DFT results

compound  system  method  remark  smallest-magnitude principal value of the ⁷⁵As hyperfine tensor [MHz]  ⁷⁵As principal hyperfine coupling constant of intermediate magnitude [MHz]  largest-magnitude principal value of the ⁷⁵As hyperfine tensor [MHz]
GaAs  pair made of an As-on-Ga antisite defect and a substitutional Sn impurity at the Ga site (AsGa–SnGa), charge 0, spin 1/2, about Cs symmetry, nucleus: As with 4 Ga at 2.44 to 2.45 Å, 5.57 Å from the atom with the most spin, mean of 2 alike  HSE06 hybrid DFT  the isotropic part lacks core polarization; in a test radical the isotropic part was over 25% off the all-electron value  47.4  48.5  60.4